{"compound": "hydrolytic cleavage of the indium–phosphorus bond of the InP model compound In(OH)2(H2O)-PH2 by H3O⁺ in aqueous acid", "system": "3 further explicit waters, etchant at 1 mol/L, hydrolysis", "method": "ωB97M-V/SMD//B3LYP-D4", "remark": "this method missed its lab check; the change with temperature is unreliable; the metal has fewer neighbors than in many solids, so may react far more easily than its film; the metal may hold too few waters; ωB97M-V's barriers on metals are below measured ones", "Gibbs energy of activation at 80 °C taken as the largest increase from the reactants or any preceding minimum [kJ mol⁻¹]": 90.5, "base-10 logarithm of the per-bond Eyring rate in s⁻¹ at 80 °C and an etchant concentration of 1 mol L⁻¹": -0.5, "Gibbs energy of activation at 160 °C taken as the largest increase from the reactants or any preceding minimum [kJ mol⁻¹]": 90.1, "base-10 logarithm of the per-bond Eyring rate in s⁻¹ at 160 °C and an etchant concentration of 1 mol L⁻¹": 2.1}
{"compound": "amorphous GaZnO_x (Ga/Zn = 1/5)", "system": "O vacancy holding one H (charge 0; as H on metal; the missing O was bonded to 4 Zn; nearest metals Zn at 1.9 Å, Zn at 1.9 Å, Zn at 2.2 Å, Zn at 2.7 Å and Zn at 2.9 Å)", "method": "HSE", "remark": "not checked against measurements; a learned potential made the glass; it may ionize in a larger cell", "energy measured from the midpoint of the two neighbouring charge states' energies (never thermodynamically stable if positive) [eV]": 0.58}
{"compound": "amorphous Si40O70 cell representing SiOₓ at x = 1.75", "system": "reaction Si-Si + H2 → Si-H + H-Si of one molecule with one Si-Si bond, at one 2.35 Å bond picked as typical, with the attacked Si bonded to 3 O and 1 Si, and the leaving Si to 3 O and 1 Si at angles of 105°, 112° and 116° to the bond, in the product", "method": "r²SCAN+rVV10", "remark": "the glass is a bond-switching model", "distance of the leaving Si from the Si under attack [Å]": 3.87, "distance of the molecule's attacking hydrogen atom from the attacked silicon atom [Å]": 1.45, "distance between the attacking H of the molecule and the transferred H [Å]": 4.09, "Si(leaving)–H(transferred) distance [Å]": 1.46}
{"compound": "the reaction AlCl4* → AlCl3* + Cl* on Al/Cu-terminated θ-CuAl2(101)", "method": "rev-vdW-DF2", "r(Al···Cl) of the scissile bond in the transition structure [Å]": 3.19, "modulus of the imaginary harmonic frequency of the transition structure on a rigid slab [cm⁻¹]": 36, "Q_ads^TS (Bader, net) [e]": -1.18, "ZPE correction to the forward barrier [eV]": -0.02}
{"compound": "clean Ge(100)-p(2×2) with buckled dimers", "system": "Cl atom (in AlCl2; bonded to Al; one of 2 alike) of the adsorbed product of the step AlCl3 → AlCl2* + Cl*, coverage 0.78 per nm²", "method": "r²SCAN on r²SCAN+rVV10 geometries", "remark": "the product may have lower forms", "atoms-in-molecules (AIM) charge on Cl in the ground state [e]": -0.80, "Bader charge of Cl with the core hole (hole charge included) [e]": 0.00, "Bader electrons gained by the adsorbate upon core-hole creation (overestimates the charge transfer)": 0.37, "initial-state Cl 2p3/2 CLS range over like atoms (max − min) [eV]": 0.31}
{"compound": "MgAl2O4 spinel", "space_group": "Fd-3m", "system": "interstitial Zn", "method": "DD-RSH-CAM", "Zn–O nearest-neighbour bond length for charge +2 [Å]": 1.86, "Zn–O nearest-neighbour bond length for charge 0 [Å]": 1.87, "Zn–O nearest-neighbour bond length for charge -2 [Å]": 2.02}
{"compound": "Pt on Si's site near the interface of SiO2 on Si(001) (model 3)", "system": "3.4 Å into the Si from interface 1", "method": "r²SCAN", "remark": "one site in one model", "(0/-1) charge transition level above the Si VBM [eV]": 0.61}
{"compound": "the aqueous oxidation of the Ge-H bond of GeH3-H by ClO⁻", "system": "3 further explicit waters, etchant at 1 mol/L, one-step oxidation", "method": "B3LYP-D4/C-PCM", "remark": "this method missed its lab check; B3LYP-D4 and ωB97M-V disagree, so the saddle may be misplaced; only the oxidant's O transfer was searched, and its Cl transfer may be much faster; ωB97M-V's barriers for Ge and SiGe are far above those from measured etch rates", "Gibbs free energy at 25 °C of the upper point relative to the lower point (points taken from the ωB97M-V barrier) [kJ mol⁻¹]": 96.4}
{"compound": "beta-Ga2O3", "space_group": "C2/m", "system": "zinc–iron defect pair (Zn_Ga–Fe_Ga), charge +2, spin 3, on the Ga site with 4 O at a mean 1.84 Å and the Ga site with 6 O at a mean 2.00 Å, about C1 symmetry, nucleus: Zn with 4 O at 1.89 to 2.00 Å, part of the defect, 3.3 Å from the atom with the most spin", "method": "HSE", "remark": "the ground state is unsure; the isotropic part lacks core polarization", "principal component of A(⁶⁷Zn) with the smallest absolute value [MHz]": -1.29, "zinc-67 hyperfine interaction along the principal axis of intermediate coupling strength [MHz]": -2.14, "⁶⁷Zn A-tensor principal value (largest by magnitude) [MHz]": -2.46}
{"compound": "N migration (outward) at ZrSi2(021) (Si termination)", "system": "axes c < a < b, the most weakly bound atom of an adsorbed layer of 9.8 N atoms/nm² (6 per cell), with the others left on the surface, from its most stable site 2.58 to 5.16 Å deep to that up to 2.58 Å deep", "method": "r²SCAN+rVV10 on rescaled rev-vdW-DF2 geometries", "remark": "not checked against measurements; the layer reconstructs the surface, and other reconstructions may be lower", "effective barrier for the overall process, ZPE not included [eV]": 0.61}
{"compound": "Ta(110) bearing 0.8 terrace Cl per nm²", "system": "etch step *TaO + *Cl → TaOCl(g) (the Ta is an adatom, and takes Cl from the terrace), 1.23 nm² cell", "method": "rev-vdW-DF2//r²SCAN+rVV10", "remark": "not checked against measurements; its electronic state is in doubt; the open-shell product is less sure", "overall barrier including desorption (largest rise from any state to a later one) [eV]": 5.91}
{"compound": "amorphous InGaO_x (In/Ga = 2/1)", "system": "O atom (bonded to 3 In and 1 Ga; 3.53 Å from the defect) at interstitial H (charge -1; as a hydroxyl; nearest metals Ga at 2.5 Å, In at 2.6 Å, In at 2.7 Å, Ga at 2.8 Å and In at 3.5 Å)", "method": "r²SCAN", "remark": "such values missed their lab check; a learned potential made the glass; it may ionize in a larger cell; metals trap two of the electrons, and in HSE06 such forms are almost never as stable as charge +1", "¹⁷O NMR quadrupolar coupling parameter C_Q [MHz]": 2.55, "asymmetry parameter of the nuclear quadrupole interaction": 0.50}